PBEsol gives YBa₃ (Pmm2) a bulk resistivity at room temperature of 103 μΩ cm. r2SCAN predicts that AlSc₂Mg (Fm-3m) has a bulk resistivity at room temperature of 22 μΩ cm.